Computed values

formula & case & theory & C–C bond length in the adsorbate [Å] \\
\hline
C6H6 adsorbed on CsCl-type RuSi(110), Ru/Si termination, Si precoverage 14.4 nm⁻² & cell cross-section 0.97 nm^2 & rev-vdW-DF2 & 1.40 \\
Al(Me-amd)(CH3) adsorbed on Al/Cu-terminated θ-CuAl2(101) & Me-amd: N,N'-dimethylacetamidinate & rev-vdW-DF2 & 1.49 \\